Simulation summary

ordered Mg0.5Zn0.5Cl2 [C2/m], 2D slab, 2L / LDA / ionization potential 8.06 eV
PbBr2 [Cmce], 2D slab, 3L / HSE06@PBE / ionization potential 7.45 eV
alpha-Al2O3, (0001) facet, 10.8 Å thick layer / PBEsol / ionization potential 6.60 eV
ordered CdSe0.5Te0.5 [P3m1], (11-20) facet, 4.4 Å thick layer / PBEsol / ionization potential 5.72 eV